ordered SiS₁.₅Se₀.₅ (space group P1, No. 1), P1 atomic arrangement
functional: r²SCAN+D3(BJ)
E − E(Cm ordering): 0.065 meV atom⁻¹

silver aluminum disulfide (space group Ama2, No. 40)
functional: MS-PBEl
E_f: -0.64 eV/atom

TaZn₃ (space group P-6m2, No. 187)
functional: GGA-PBEsol
atomic volume: 15.2 Å³/atom

Rh₅Sn₃ (space group Cmmm, No. 65), biaxially strained by -3.6% in the (001) plane, cell otherwise fixed
functional: GGA-PBEsol
calculated band gap Eg: 0.00 eV

MnFe2Co4Pt2 (space group P3m1), +2% biaxial strain in the (0001) plane, other dimensions held
functional: r²SCAN
density of electronic states g(E) within roughly 0.2 eV on either side of the Fermi level: 0.732 states/eV per atom
spin polarization around the Fermi energy: -56.84 %
highest spin moment of any atom: 3.420 μB

FeCoRuGe (space group P3m1), P3m1 order with 67% unlike pairs
functional: r²SCAN
volumetric mass density: 9.577 g cm⁻³
average nearest-neighbour interatomic distance: 2.484 Å
cell parameter a: 4.136 Å
lattice parameter c: 10.13 Å

MgCdMo₂O₈ (space group P2, No. 3)
functional: PET-OMat-S (machine-learned potential)
atomic volume: 12.1 Å³/atom

KMn₂F₇ (space group Cmmm, No. 65)
functional: HSE12s
highest spin moment of any atom: 3.518 μB

NiPO4 (space group I41/a), at 6 GPa
functional: r²SCAN
atomic volume: 10.2 Å³/atom

K₂InBiI₆ (space group R3, No. 146)
functional: HSE
atomic volume: 48.2 Å³/atom

La₂Ir₃CuGa₄ (space group P-4m2, No. 115)
functional: r²SCAN
E_f: -0.70 eV/atom

Ni₃AgCuGa₃ (space group Pmm2, No. 25), (100) plane strained biaxially by +0.75%
functional: SG4
density of electronic states g(E) within roughly 0.2 eV on either side of the Fermi level: 0.498 states/eV per atom